compound, symmetry, system, lab value, method, remark, result
VWSi₄ (010), Cmmm, 7.8 Å thick layer, -, DFT-PBEsol, -, density of states within about 0.2 eV of the Fermi level 0.638 states/eV per atom
CuSnO₂, P4mm, "two-dimensional structure, 1 ML", -, DFT (LDA), -, formation energy -0.93 eV per atom
BaAg2TiS4, I222, -, -, rev-vdW-DF2, -, hole mass (harmonic mean over directions) 0.285 m_e
β-lithium nitride, -, "neutral Li-on-N antisite (Li_N), supercell of 24 atoms, under lithium-rich conditions", -, MACE-MPA-0 (machine-learned potential), -, formation energy 4.86 eV
nickel monoaluminide (NiAl), R3̄m, -, -, DFT (LDA), -, density of states within about 0.4 eV of the Fermi level 0.493 states/eV per atom
GaAl₂P₃, P3m1, "Si substitutional on P (Si_P) (next to 1 Al and 3 Ga), 16.7% Si-doped", -, DFT-PBE, -, lattice constant a 3.884 Å; lattice constant c 9.736 Å; mean distance from the doped site to its 4 nearest neighbours 2.488 Å; change in volume per atom 1.613 %
Li4H8O4I3Cl, Pm, -, -, DFT-PBEsol, -, hole mass (harmonic mean over directions) 0.668 m_e
perovskite potassium magnesium fluoride, Pm3̄m, "Sb substitutional on Mg (Sb_Mg), on 1 of 8 sublattice sites", -, DFT-PBEsol, -, net spin moment of the cell 0.999 μB; largest spin moment on one atom 0.307 μB
Al5PAs4, R3m, "(11-20) surface, 4.0 Å film", -, DFT-PBEsol, -, surface energy 0.69 J/m²
ScGaN₂ (112̄0), P3m1, 10.2 Å thick layer, -, MACE-MPA-0+D3(BJ) (machine-learned potential), -, surface energy 1.61 J/m²
beta-ZrSi, Cmcm, "(110) surface, 13.9 Å film", -, DFT (LDA), -, density of states within about 0.2 eV of the Fermi level 0.616 states/eV per atom
Sc₃Al (0001), P6₃/mmc, 9.9 Å thick layer, -, DFT (r2SCAN), -, work function 3.75 eV
TiAlC₂ (101̄0), R3̄m, 5.3 Å thick layer, -, DFT-PBE, -, density of states within about 0.2 eV of the Fermi level 0.402 states/eV per atom
HfTaSe₄, -, "Cl substitutional on Se (Cl_Se) (next to 1 Hf and 2 Ta) in a sheet, doped with 4.17% chlorine, biaxially strained in-plane by -3%", -, RPBE, -, work function 4.87 eV
SnGeSi₈, R3m, "Ga substitutional on Sn (Ga_Sn), on 1 of 4 sublattice sites", -, PET-OMat-S (machine-learned potential), -, substitution energy -0.40 eV
Cr₂CO (112̄0), P6̄m2, 5.4 Å thick layer, -, DFT-PBE, doubtful, density of states within about 0.2 eV of the Fermi level 0.815 states/eV per atom
TaWSi₄ (100), C2/m, 16.0 Å thick layer, -, DFT-PBE, -, work function 4.31 eV
SO6I2, C2/c, -, -, DFT-PBEsol, doubtful: it includes the strain energy of another functional's geometry, formation energy -0.85 eV per atom
indium arsenide (InAs), -, "slab model of the (110) surface, ≈11 Å thick, As → Sb substitution at the outermost As sites", -, DFT-PBEsol, -, electron affinity 4.08 eV
fcc titanium (110), -, 8.6 Å thick layer, "Ti (phase not stated): mean surface energy 1.69 J/m² (solid-vapor, at the melting point)", DFT-PBEsol, -, surface energy 2.07 J/m²
MnP-type iridium monosilicide (001), -, 9.5 Å thick layer, -, PET-OMat-S (machine-learned potential), -, surface energy 1.94 J/m²
La₆Ag₂SiGeS₁₄, P3, -, -, DFT (LDA), doubtful: it includes the strain energy of another functional's geometry, energy of mixing from La3AgSiS7 and La3AgGeS7 in the P63 structure 0.385 meV/atom
VMoW₂O₁₀, Cm, -, -, HSE03, -, largest spin moment on one atom 1.221 μB
NbMo2, P-3m1, "(0001) surface, 5.6 Å film", -, DFT-PBE, -, surface energy 3.07 J/m²